Computed values

rock salt CaS
functional: PBE0
theoretical band gap E_g: 4.68 eV
experiment: band gap 4.4 eV (indirect)

cubic MgBNi3 [Pm-3m], on the lattice of MgCNi3
functional: revTPSS
theoretical band gap E_g: 0.00 eV

rhombohedral ordered CdSe0.5Te0.5 [R3m], +3% biaxial strain in the (0001) plane
functional: HSE
theoretical band gap E_g: 1.00 eV

monoclinic Pb3HfTi2O9 [Pm]
functional: GGA-PBEsol
theoretical band gap E_g: 1.97 eV